Calculated properties

formula	space group	functional	result
CsV(SO₄)₂	R3̄, rhombohedral	r2SCAN+U	saturation magnetization 0.13 T
LaPdPt	Cmcm	r2SCAN	spectral reflectance R(λ) at 450 nm 49 %; spectral reflectance R(λ) at 550 nm 46 %; spectral reflectance R(λ) at 633 nm 49 %; spectral reflectance R(λ) at 650 nm 50 %